ordered Hf₀.₅Zr₀.₅O₂ (space group Pc, no. 7), Cr substituting for Hf (Cr_Hf), spin magnetic moments of 2 and 3 μB in charge states 0 and -1, respectively
functional: HISS
remark: such barriers missed their lab check, and real ones can be far lower
classical thermal barrier for electron capture from the 1D configuration-coordinate model, starting charge state 0: 1.68 eV
ΔE_b for e⁻ capture (Marcus), initial charge state 0: 2.00 eV